Computed values

Bi$_{2}$Se [P$\bar{3}$m1], point defect V$_\text{Se}^{0}$ (6-fold site), supercell size: 36 atoms
functional: r²SCAN
mean outward shift of the defect site's first shell of neighbours: 0.115 Å
largest shift of a host atom: 0.165 Å

SnPbSe$_{2}$ [R$\bar{3}$m], point defect Pb$_\text{Sn}^{0}$, supercell size: 28 atoms
functional: PBEsol
mean outward shift of the defect site's first shell of neighbours: 0.047 Å
largest shift of a host atom: 0.050 Å